{"formula": "dangling bond of Ge3≡Ge• type near the Ge(001)/HfO2 interface", "case": "0.7 Å into the Ge from interface 2, the lower (001) face of Ge against HfO2, total charge +1, reaction: Ge-H + H on an anion → bare Ge + H2", "xc": "HISS", "remark": "one path at one site in one model; the H2 is bound to the site; not checked against measurements", "energy of the initial state relative to the neutral dangling bond alone, H2 in the gas and a hole at the valence edge of Ge [eV]": -2.61}
{"formula": "dangling bond of Ge3≡Ge• type near the Ge(001)/GeO2 interface", "case": "1.5 Å into the Ge from interface 2, total charge +1, reaction: Ge-H + H on an anion → bare Ge + H2", "xc": "r²SCAN", "remark": "one path at one site in one model; the reactants have a lower arrangement; not checked against measurements", "energy of the initial state relative to the neutral dangling bond alone, H2 in the gas and a hole at the valence edge of Ge [eV]": -0.41}